Computed values

Q: What does DFT (PBEsol) give for PtRh2Ni3Al6 (space group Pmm2) ((100)-plane biaxial strain: +1.5%)?
A: The density of states within about 0.4 eV of the Fermi level is 0.423 states/eV per atom, the energy relative to the unstrained cell is 3.886 meV/atom and the mean in-plane stress, positive in tension is 3.446 GPa.

Task: estimate the rev-vdW-DF2 result for ordered GeS0.8Se1.2 (space group P-3m1) ((0001)-plane biaxial strain: +2.4%).
Answer: density of states within about 0.4 eV of the Fermi level 0.280 states/eV per atom, energy relative to the unstrained cell 10.47 meV/atom and mean in-plane stress, positive in tension 3.005 GPa

Task: estimate the DFT (PBEsol) result for InAgSe (space group Pmmm) (at a pressure of 15 GPa).
Answer: density of states within about 0.4 eV of the Fermi level 0.382 states/eV per atom

Q: What does DFT-LDA give for InCu3O2 (space group Cmme)?
A: The density of states within about 0.4 eV of the Fermi level is 0.242 states/eV per atom.

Q: What does DFT-LDA give for MgCuO2 (space group Amm2)?
A: The density of states within about 0.4 eV of the Fermi level is 0.435 states/eV per atom, the spin polarisation near the Fermi level is -5.35 % and the largest spin moment on one atom is 0.278 μB.

Q: What does r2SCAN meta-GGA give for Co2Al5 (space group P63/mmc) (+1.5% biaxial strain in the (0001) plane)?
A: The density of states within about 0.4 eV of the Fermi level is 0.273 states/eV per atom, the energy relative to the unstrained cell is 5.539 meV/atom and the mean in-plane stress, positive in tension is 4.385 GPa.

Task: estimate the r2SCAN meta-GGA result for Nb3WO8 (space group P2/m) ((001)-plane biaxial strain: +2%).
Answer: density of states within about 0.4 eV of the Fermi level 0.445 states/eV per atom, energy relative to the unstrained cell 8.236 meV/atom and mean in-plane stress, positive in tension 5.626 GPa

Q: What does DFT-LDA give for Ti4Co7Ge3Si3 (space group R3m) (-3% biaxial strain parallel to (0001), zero out-of-plane strain) (remark: doubtful: the average over energy may be far from the value at the Fermi level itself, and can even change the other way)?
A: The density of states within about 0.4 eV of the Fermi level is 0.711 states/eV per atom.